According to CHGNet 0.3.0+D3(BJ) (machine-learned potential), tetragonal HfZr2TiO8 in I-4, No. 82 (remark: doubtful: the cell and its end members may not have kept one structure) has an energy of mixing from HfZrO4 and ZrTiO4 in the I41/a structure of -0.138 meV/atom.